Calculations on Fe on Ge's site at the 90° Shockley partial in Ge in Fd-3m (Burgers vector 1/6⟨112⟩, line along ⟨110⟩, glide plane (111), core structure: glide set, with the double-period reconstruction, one defect per 16.1 Å of line) with HSE06 on r2SCAN geometries (remark: the same calculation in r2SCAN missed its lab check in Si; an electronic state is unsure) yield an Eb to the dislocation (q = -1, Eb > 0 attractive) of 0.77 eV. Calculations on V on Si's site at the Si core of the 90° Shockley partial in SiC in F-43m (Burgers vector 1/6⟨112⟩, line along ⟨110⟩, glide plane (111), core structure: glide set, with the double-period reconstruction, one defect per 12.3 Å of line) with HSE06 on r2SCAN geometries (remark: the same calculation in r2SCAN missed its lab check in Si) yield a defect–dislocation binding energy at midgap EF, q = 0 at the core and q = +1 in the bulk, positive for attraction of 0.77 eV, an Eb to the dislocation (q = +1, Eb > 0 attractive) of 0.61 eV and an Eb to the dislocation (q = 0, Eb > 0 attractive) of 0.82 eV. With r²SCAN, we obtain for interstitial Ag at the perfect 60° dislocation in Si in Fd-3m (Burgers vector 1/2⟨110⟩, line along ⟨110⟩, glide plane (111), core structure: glide set, with a 5/7 ring and its core atoms paired along the line, one defect per 15.4 Å of line) (remark: this method missed its lab check; the clean dislocation would itself be charged) an Eb to the dislocation (q = +1, Eb > 0 attractive) of 1.43 eV. With HSE06 on r2SCAN geometries, we obtain for Sn on In's site at the In core of the 90° Shockley partial in InP in F-43m (Burgers vector 1/6⟨112⟩, line along ⟨110⟩, glide plane (111), core structure: glide set, with the double-period reconstruction, one defect per 16.7 Å of line) (remark: the same calculation in r2SCAN missed its lab check in Si; includes the potential of a charged line, which depends on the cell) an Eb to the dislocation (Eb > 0 attractive), EF − E_VBM = 0.82 eV of 0.84 eV and an Eb to the dislocation (Eb > 0 attractive), EF − E_VBM = 1.35 eV of 0.84 eV. With dielectric-dependent r2SCAN hybrid on r2SCAN geometries, we obtain for Si on As's site at the As core of the perfect 60° dislocation in GaAs in F-43m (Burgers vector 1/2⟨110⟩, line along ⟨110⟩, glide plane (111), core structure: glide set, with a 5/7 ring and a single period, one defect per 16.0 Å of line) (remark: the same calculation in r2SCAN missed its lab check in Si; includes the potential of a charged line, which depends on the cell) a defect–dislocation binding energy at midgap EF, q = +1 at the core and q = -1 in the bulk, positive for attraction of 0.75 eV. Calculations on interstitial H at the 1/2⟨110⟩ edge dislocation in Au in Fm-3m (Burgers vector 1/2⟨110⟩, line along ⟨112⟩, glide plane (111), one defect per 10.0 Å of line) with GGA-PBEsol (remark: the same calculation in r2SCAN missed its lab check in other metals) yield a dislocation binding energy Eb (Eb > 0 means attraction) of 0.20 eV. With HSE06 on r2SCAN geometries, we obtain for Be on Al's site at the As core of the perfect 60° dislocation in cubic AlAs in F-43m (Burgers vector 1/2⟨110⟩, line along ⟨110⟩, glide plane (111), core structure: glide set, with a 5/7 ring and a single period, one defect per 16.1 Å of line) (remark: the same calculation in r2SCAN missed its lab check in Si; includes the potential of a charged line, which depends on the cell) a defect–dislocation binding energy at midgap EF, q = +1 at the core and q = -1 in the bulk, positive for attraction of 0.26 eV and an Eb to the dislocation (q = -1, Eb > 0 attractive) of 0.03 eV. Calculations on Os on Ta's site at the 1/2⟨111⟩ 71° mixed dislocation in Ta in Im-3m (Burgers vector 1/2⟨111⟩, line along ⟨111⟩, glide plane (110), one defect per 8.5 Å of line) with GGA-PBEsol (remark: the same calculation in r2SCAN missed its lab check) yield a dislocation binding energy Eb (Eb > 0 means attraction) of 0.15 eV.